Calculations on the cleavage of the Al–N bond by HF in water for the Al(OH)₂(H₂O)-NH₂ cluster model of AlN (3 extra explicit H2O, [etchant] = 1 M, incoming ligand coordinates to the metal first) with ωB97M-V/SMD//B3LYP-D4 (remark: this method missed its lab check; includes the metal's uptake of water; the metal may hold too few waters) yield an electronic energy ΔE of the prereaction complex referenced to the free reactants of -65.8 kJ mol⁻¹, a ΔE_elec of TS1 (Al–F formation, H transfer) vs. separated reactants of -32.5 kJ mol⁻¹, a relative electronic energy of the intermediate with the bond uncleaved and a new ligand other than water at the metal center (separated reactants = 0) of -106.5 kJ mol⁻¹, an electronic energy of the second transition state (Al–N bond breaking) with respect to the isolated reactants of -57.3 kJ mol⁻¹ and an electronic energy of the exit-channel complex relative to the separated-reactant asymptote of -112.1 kJ mol⁻¹.
With DFT (PBEsol), we obtain for the band of the Si-O stretch of OH bonded to Si (2 modes per cell) at the reacting site after the step Hf-O-H* + SiH(NMe2)3 → Hf-O-SiH(NMe2)2* + HNMe2 (earlier: HfCl4 binds at O-H and loses Cl as HCl, then H2O replaces the grafted group's Cl with OH, releasing HCl (three times)) on (101)-oriented alpha-cristobalite SiO₂ with 4.9 Q3 Si-OH surface sites per nm² (slab model with a cell area of 1.6 nm²) (remark: such values missed their lab check in r2SCAN+rVV10; the product may have lower forms) an intensity-weighted harmonic frequency ΣI_iω_i/ΣI_i of 953 cm⁻¹.
Calculations on interstitial magnesium diffusion in dinickel silicide in Pnma (short axis b, intermediate axis a, long axis c) with DFT (r2SCAN) yield a magnesium Bader net charge in the minimum-energy state of 1.63 e, a magnetic moment of Mg in the lowest-energy state of 0 Bohr magnetons, a ΔV_rel (ground state) of 25.0 Å3, a d_min(Mg-Si) in the lowest-energy configuration of 2.55 Å and a d_min(Mg-Ni) in the lowest-energy configuration of 2.59 Å.
With r2SCAN on HSE06 geometries, we obtain for the point defect Li_Al in wurtzite aluminium nitride (charge -1, spin 1/2, about C3v symmetry, nucleus: Al with 4 N at 1.82 to 1.92 Å, 3.77 Å from the atom with the most spin, mean of 6 alike) (remark: the isotropic part lacks core polarization) a ²⁷Al isotropic hyperfine coupling constant of -2.24 MHz and a ²⁷Al dipolar hyperfine coupling b (A_∥ = a_iso + 2b) of 0.30 MHz.
Calculations on the pre-reactive complex for the protonolysis reaction Hf(NH₂)₃I + NH₃ → Hf(NH₂)₄ + HI in the gas phase (singlet state) with ωB97M-V//ωB97X-D3(BJ) (remark: not checked against measurements) yield a relative enthalpy ΔH at 298 K (isolated reactants taken as zero) of -69.8 kJ mol⁻¹.
With DFT (PBEsol), we obtain for Hf₀.₅Zr₀.₅O₂:Sr (Pca2₁, 3.12% cation-site substitution, 1.56% of O sites vacant for charge balance) ((001) film, -1% biaxial strain, Zr₁₆Hf₁₅SrO₆₃ SQS cell, homogeneous polarization switching with polar and spacer layers interchanged) (remark: the same calculation in r2SCAN+rVV10 missed its lab check; real films switch at far lower fields) a forward-switching intrinsic E_c, from the steepest gradient of the energy–polarization path of 11.1 MV/cm and an intrinsic coercive field from max. dE/dP along the path, backward switching of 9.8 MV/cm.
With r2SCAN+rVV10 on rev-vdW-DF2 geometries, we obtain for an ordered monolayer of the phosphonic acid C8H19O3P (R-PO(OH)2 → RPO3* + H2, R = octyl) on clean Ag(111) single-crystal surface (grafting density 3.97 molecules/nm², 2 per simulation cell) (remark: not checked against measurements) a reaction energy per molecule relative to the uncoated surface and gas-phase molecules (negative = favorable) of -0.62 eV and a Φ_bare of 4.55 eV.
With r2SCAN with half a core hole, we obtain for an O atom (of a hydroxyl; neighbours Ga at 1.87 Å (which has 4 O), Ga at 1.91 Å (4 O); H at 1.009 Å; 1.01 Å from the defect) at interstitial H (charge +1; as a hydroxyl; nearest metals Ga at 2.4 Å, Ga at 2.5 Å, Ga at 2.5 Å, Zn at 3.0 Å and Ga at 3.1 Å) in amorphous Ga-Zn oxide (Ga:Zn = 5:1) (1 eV broadening, energy scale calibrated to ZnO's measured peak) (remark: such values missed their lab check; a learned potential made the glass) an O K-edge absorption onset at a cross section of 0.25 Mb of 534.64 eV, a centroid energy of the O K-edge absorption spectrum between 528 and 548 eV of 540.57 eV, a position of the 1st of 2 absorption peaks at the O K edge of 538.4 eV and a hν at the 2nd of 2 O K-edge absorption maxima of 541.2 eV.
With rev-vdW-DF2, we obtain for the transition state for diffusion of Cl into the Al-terminated θ-CuAl2(001) surface (chlorine coverage 1.4 nm⁻², connecting the most favorable sites at most 2.15 Å and 2.15–5 Å beneath the surface) a smaller of the two chlorine normal-mode frequencies transverse to the reaction path with the host immobilized of 137 cm⁻¹ and a Cl vib. freq. (fixed host, higher of 2 modes ⊥ to path) of 273 cm⁻¹.
Calculations on a Mg_Hf-Zr_Hf pair in monoclinic hafnium(IV) oxide in P2₁/c (charge -1, spin 1/2, about C1 symmetry, nucleus: Hf with 7 O at 2.04 to 2.23 Å, 2.23 Å from the atom with the most spin) with r2SCAN on HSE06 geometries (remark: this charge is never the stable one) yield a spin density integrated over the atom's Voronoi cell of -0.012 electrons.
Calculations on the point defect C_Se in ordered Mg₀.₁₂₅Zn₀.₈₇₅Se in F4̄3m (ordered-alloy host, Wyckoff position 16e, coordinated by 3 Zn and 1 Mg (mean bond length 2.47 Å)) with hybrid DFT (HSE06) (remark: a charge may not be stable) yield an upper limit of the stable charge-state range of 2 e.
With PBE0-D4//rev-vdW-DF2, we obtain for solid Lu(hmds)(C10H9)2 (C10H9 has SMILES Cc1cc2cccc[c-]2c1) (molecular crystal, SG P21/c, 4 f.u./primitive cell, hypothetical packing modeled on the Gd analog) (remark: the same calculation in rev-vdW-DF2 missed its lab check on differences between like compounds) a vibrationless sublimation energy Δ_subE at 0 K of 127.8 kJ mol⁻¹, an approximate solid-to-gas enthalpy change at 298 K (static energy change − 2RT) of 122.8 kJ mol⁻¹ and a D4 dispersion contribution to the static sublimation energy of 153.2 kJ mol⁻¹.
With hybrid DFT (HSE06), we obtain for a Ge_Al-La_Al pair in α-aluminum(III) oxide in R3̄c (charge state 0, total spin 1/2, approximate point group C1) (remark: this charge is never the stable one) a sum of Al atomic spin populations of 0.01 electrons, a sum of Ge atomic spin populations of 0.40 electrons, a sum of La atomic spin populations of 0.00 electrons and a sum of O atomic spin populations of 0.58 electrons.
Calculations on wurtzite ZnO co-doped with Na (16.7% of cation sites) and Y (16.7% of cation sites) (cell and ions relaxed to zero stress, single Zn₃₂Na₈Y₈O₄₈ SQS cell) with DFT-LDA (remark: not checked against measurements; functionals disagree widely) yield a square of the thickness-mode electromechanical coupling factor k_t of 13.7 %.
With DFT (r2SCAN), we obtain for an O atom (bonded to 1 In, 1 Ga and 2 Zn; 3.71 Å from the defect) at interstitial H (charge -1; as H on metal; nearest metals In at 1.9 Å, In at 2.5 Å, In at 2.5 Å, Zn at 2.5 Å and Ga at 2.7 Å) in amorphous oxide with a metal composition of In:Ga:Zn = 2:1:3 (remark: not checked against measurements; a learned potential made the glass; usually not the lowest form at this charge; without the cell's charged background, about 0.2 eV higher per unit of positive charge; with the core hole its sign may differ) an initial-state contribution to the O 1s binding energy shift from the average over O atoms in the defect-free film of 0.29 eV and an initial-state O 1s core-level binding energy shift relative to the same atom in the defect-free structure of -0.10 eV.
Calculations on a near-interface Si dangling bond with three O back-bonds at SiO₂/Si(110) (4.3 Å into the amorphous SiO2 from interface 2, total charge 0, reaction: Si-H + H2O → Si-OH + H2) with RPBE (remark: one path at one site in one model; may include a change elsewhere in the stack; the reactants have a lower arrangement; not checked against measurements) yield an initial-state energy E_IS referenced to the isolated neutral passivated dangling bond and H₂O(g) of 1.12 eV.
With r2SCAN on HSE06 geometries, we obtain for a Fe_Ga-Zn_Ga pair in beta-gallium sesquioxide (charge -1, spin 5/2, on the Ga site with 4 O at a mean 1.84 Å and the Ga site with 6 O at a mean 2.00 Å, about C1 symmetry, nucleus: Fe with 6 O at 1.88 to 2.17 Å, part of the defect and with the most spin) (remark: transition-metal guests' couplings missed their lab check; the orbital term is left out, and may be large) a ⁵⁷Fe Fermi contact coupling of -15.8 MHz and an anisotropic ⁵⁷Fe hyperfine coupling constant b (A∥ = a + 2b) of 0.11 MHz.
With DD-r2SCAN, we obtain for a F_O-W_In pair in indium gallium zinc oxide in P2/m (cation-ordered cell, In site with 6 O neighbours (mean In–O 2.19 Å), O site with 1 Ga + 3 In neighbours (mean 2.15 Å), total moment 1 μB at q = +3 and 2 μB at q = +2) (remark: the pair isn't bound at some charges; such values missed their lab check) a vertical emission energy for radiative capture of an electron by the defect in charge state +3 of 0.07 eV, a vertical optical ionization energy, electron to the conduction band, initial charge state +2 of 2.38 eV, an E_em for hole capture at q = +2 (vertical, if radiative) of 1.71 eV and a vertical absorption energy for exciting a valence band electron to the defect at charge +3 of 4.01 eV.
With RPBE//rev-vdW-DF2, we obtain for the reaction SiHCl3* → SiCl3* + H* on Si-terminated MnP-type RhSi(011) (axes b < a < c) precovered with 3.8 CH2CHCH2 per nm² (periodic surface cell of 1.58 square nanometres) (remark: the layer has a lower arrangement that the search missed; the layer rearranges into a higher form than its reference, and a lower one may exist; any barrier to entering the layer is left out; further bonds break past the saddle) a transition-state level on the energy profile, with the gas-phase reactant as zero of 0.51 eV.
Calculations on tetragonal (P42/nmc) Hf0.5Zr0.5O2 with Al on 6.25% of the cation sites and P on 6.25% of the cation sites (stress-free, one quasi-random Hf14Zr14Al2P2O64 cell) with DFT (r2SCAN) (remark: the same calculation in r2SCAN+rVV10 missed its lab check; the tetragonal cell is distorted, and is tetragonal only on average) yield a mean strain-clamped static permittivity, electronic plus ionic of 28.7, a lowest principal static dielectric constant at constant strain of 20.1, an intermediate principal static dielectric constant (strain-clamped) of 30.5 and a largest principal static ε_r at constant strain of 35.4.
Calculations on Cd_In-substituted γ-InSe (R3m) at an Cd fraction of 2% on the In site, 3.4×10²⁰ cm⁻³ (bulk vdW solid, neutral dopant array, site coordinated by 3 Se plus 1 In in the upper half of the layer (z), undoped-host lattice parameters from r2SCAN+rVV10, site point group 3m, SOC off) with LAK on r2SCAN+rVV10 geometries (remark: not checked against measurements; another form is close in energy, and other methods may prefer it) yield a host-core-aligned shift of the valence band maximum (VBM) with doping of 0.054 eV, an unfolded weight at the valence band edge E_v of 97 %, a Cd contribution to the valence band maximum of 1.5 %, a doping-induced conduction band edge shift (aligned at the host cores) of 0.040 eV, a spectral weight P_Km(k) of the conduction band edge state of 99 % and a Cd-projected weight of the conduction-band edge of 0.5 %.
Calculations on an O atom (of a hydroxyl; neighbours In at 2.17 Å (which has 6 O), In at 2.19 Å (6 O), In at 2.34 Å (5 O); H at 0.992 Å; 0.99 Å from the defect) at interstitial H (charge -1; as a hydroxyl; nearest metals In at 2.5 Å, In at 2.6 Å, Ga at 2.6 Å, In at 2.6 Å and In at 2.8 Å) in amorphous oxide with a metal composition of In:Ga:Zn = 3:2:1 with DFT (r2SCAN) (remark: such values missed their lab check; a learned potential made the glass; it may ionize in a larger cell; metals trap two of the electrons, and in HSE06 such forms are almost never as stable as charge +1) yield a C_Q(¹⁷O) of -4.35 MHz and an electric-field-gradient (EFG) asymmetry η of 0.49.
With rev-vdW-DF2, we obtain for atomic O on the Si/Ti-terminated C54-TiSi2(131) surface (axes a < b < c, 1.4 O atoms/nm², most stable site) (remark: this method missed its lab check on pure metals) a ΔE_O = E(O*) − E(*) − [E(H₂O, gas) − E(H₂, gas)] of -1.94 eV.
With DFT (r2SCAN), we obtain for a freestanding 0.79 nm (001) film of dimolybdenum nitride in I4₁/amd (thickness 12 atomic layers, T = 300 K, transport along the less conducting of the in-plane <100> axes) (remark: not checked against measurements) a σ/σ_bulk in the constant relaxation time approximation with τ = τ_bulk of 0.274.